Computed values

When the band of the wag of NH2 bonded to Si (one mode per cell) at the reacting site before the step N-H* + N-Hf(NH2)3* → (N)2Hf(NH2)2* + NH3 (earlier: HfCl4 binds at N-H and loses Cl as HCl, then NH3 replaces the grafted group's Cl with NH2, releasing HCl (three times)) on β-Si3N4(0001) functionalized with NH2 at 6.0/nm² and NH at 6.0/nm² (in-plane cell area of 1.5 nm²) is calculated with r2SCAN+rVV10 (remark: less sure, as it couples to atoms that were held), the fraction of the band's vibrational character from the assigned motion is 61 %. When the band of the skeletal bend at N bonded to two C and two Cu (mixed with the symmetric Cu-N stretch of N bonded to two C and two Cu; rock of CH3 bonded to N; one mode per cell) at the reacting site after the step SiMe3(NMe2) → SiMe3* + NMe2* on pristine Cu(110) slab (in-plane cell area of 1.1 nm²) is calculated with r2SCAN+rVV10 (remark: the product may have lower forms), the fraction of the band's vibrational character from the assigned motion is 40 %. We ran r2SCAN+rVV10 on the band of the Mo-Cl stretch of Cl bonded to Mo (one mode per cell) at the reacting site after the step O-MoCl4* + H2O → O-MoCl3(OH)* + HCl (earlier: MoCl5 binds at O-H and loses Cl as HCl) on OH-terminated α-cristobalite SiO2(101) with 4.9 single Si-OH groups per nm² (in-plane cell area of 1.6 nm²) (remark: the product may have lower forms; less sure, as it couples to atoms that were held) and found that its fraction of the band's vibrational character from the assigned motion is 73 %. When the band of the Hf-O stretch of O bonded to Hf and Mo (mixed with the skeletal bend at Mo bonded to four F and three O; symmetric Mo-F stretch of F bonded to Hf and Mo; one mode per cell) at the reacting site after the step O-MoF5* + H2O → O-MoF4(OH)* + HF (earlier: MoF6 binds at O-H and loses F as HF) on hydroxylated (-111)-oriented monoclinic HfO2 surface with 2.3 × 10¹⁴ terminal and 2.3 × 10¹⁴ bridging OH per cm² (in-plane cell area of 1.3 nm²) is calculated with r2SCAN+rVV10 (remark: other bonds also changed, which the equation doesn't show; the product may have lower forms; less sure, as it couples to atoms that were held), the fraction of the band's vibrational character from the assigned motion is 21 %. We ran r2SCAN+rVV10 on the band of the bend of CH bonded to two C and Ru (mixed with the C-C stretch of CH bonded to two C and Ru; the 4th highest in wavenumber of 6 such; 2 modes per cell) at the reacting site after the step RuCp2 → Ru(C5H5)* + C5H5* on bare Ta(110) (1.2 nm² cell) (remark: the product may have lower forms) and found that its fraction of the band's vibrational character from the assigned motion is 54 %. When the band of the bend of CH bonded to two C and two Mo (mixed with the bend of CH bonded to two C and Mo; skeletal bend at CH bonded to two C and two Mo; the highest in wavenumber of 3 such; one mode per cell) at the reacting site after the step aniline → NHPh* + H* (aniline dissociates at a bond to H) on pristine Mo(110) slab (in-plane cell area of 1.1 nm²) is calculated with r2SCAN+rVV10 (remark: the product may have lower forms), the fraction of the band's vibrational character from the assigned motion is 37 %. When the band of the skeletal bend at N bonded to two C and two Ir (mixed with the skeletal bend at Ir bonded to 9 Ir and N; antisymmetric Ir-N stretch of N bonded to two C and two Ir; the 2nd highest in wavenumber of 3 such; one mode per cell) at the reacting site after the step Hf(NMe2)4 → Hf(NMe2)3* + NMe2* on bare Ir(111) (1.0 nm² cell) is calculated with r2SCAN+rVV10 (remark: the product may have lower forms), the fraction of the band's vibrational character from the assigned motion is 47 %. When the band of the symmetric Si-Cl stretch of Cl bonded to Si (mixed with the skeletal bend at Si bonded to Cl, two O and Si; one mode per cell) at the reacting site after the step O-H* + O-Si(SiCl3)Cl2* → (O)2Si(SiCl3)Cl* + HCl (earlier: Si2Cl6 binds at O-H and loses Cl as HCl; SiCl3 = trichlorosilyl) on amorphous InGaZnO4 with 6.9 OH per nm² (1.2 nm² cell) is calculated with r2SCAN+rVV10 (remark: one small patch, and a learned potential made the glass; the product may have lower forms; less sure, as it couples to atoms that were held), the fraction of the band's vibrational character from the assigned motion is 45 %. When the band of the rock of CH3 bonded to Si (mixed with the antisymmetric Si-C stretch of CH3 bonded to Si; the 3rd highest in wavenumber of 3 such; 2 modes per cell) at the reacting site after the step SiMe3(NMe2) → SiMe3* + NMe2* on bare Au(111) (1.2 nm² cell) is calculated with r2SCAN+rVV10 (remark: the real surface's full reconstruction is left out; the product may have lower forms), the fraction of the band's vibrational character from the assigned motion is 73 %. We ran r2SCAN+rVV10 on the band of the torsion of CH3 bonded to Al (one mode per cell) at the reacting site after the step O-SiMe3* + Al2Me6 → O-Al2Me5* + SiMe4 (earlier: SiMe3(NMe2) binds at O-H and loses NMe2 as HNMe2) on α-Al2O3(0001) (hydroxylated, bridging OH: 15.3 nm⁻²) (in-plane cell area of 1.4 nm²) (remark: the product may have lower forms; less sure, as it couples to atoms that were held) and found that its fraction of the band's vibrational character from the assigned motion is 65 %. We ran r2SCAN+rVV10 on the band of the torsion of CH3 bonded to Si (mixed with the torsion of CH3 bonded to N; one mode per cell) at the reacting site after the step SiMe3* → SiMe2* + Me* (earlier: SiMe3(NMe2) dissociates at its bond to NMe2) on pristine Ru(0001) slab (in-plane cell area of 1.0 nm²) (remark: the product may have lower forms) and found that its fraction of the band's vibrational character from the assigned motion is 74 %. We ran r2SCAN+rVV10 on the band of the skeletal bend at C bonded to Mo and O (mixed with the skeletal bend at Mo bonded to three Al and five C; the 4th highest in wavenumber of 4 such; one mode per cell) at the reacting site after the step Mo(CO)6 → Mo(CO)5* + CO* on pristine Al(111) slab (in-plane cell area of 1.1 nm²) (remark: the product may have lower forms) and found that its fraction of the band's vibrational character from the assigned motion is 73 %. When the band of the skeletal bend at CH bonded to two C and Ru (mixed with the bend of CH bonded to two C and Ru; skeletal bend at Ru bonded to five C and four W; the higher in wavenumber of 2 such; 2 modes per cell) at the reacting site after the step RuCp2 → Ru(C5H5)* + C5H5* on bare W(110) (1.1 nm² cell) is calculated with r2SCAN+rVV10 (remark: the product may have lower forms), the fraction of the band's vibrational character from the assigned motion is 52 %. When the band of the symmetric Mo-Cl stretch of Cl bonded to Mo (mixed with the motion of the slab's own bonds; one mode per cell) at the reacting site after the step Si-H* + MoCl5 → Si-MoCl4* + HCl on (2×1)-reconstructed Si(100) surface with each dimer atom capped by a single H (in-plane cell area of 1.2 nm²) is calculated with r2SCAN+rVV10 (remark: the product may have lower forms; less sure, as it couples to atoms that were held), the fraction of the band's vibrational character from the assigned motion is 69 %.